compound & symmetry & case & functional & remark & result & lab value \\
\hline
zinc-blende InP & F-43m & - & DFT (PBEsol) & doubtful & static k value 15.8 & static permittivity = 12.4 (zincblende, 298 K) \\
CoAg & R-3m & neutral Co-on-Ag antisite, 32-atom cell, Co-rich & SevenNet-0 (machine-learned potential) & - & E$_{form}$ 0.56 eV & - \\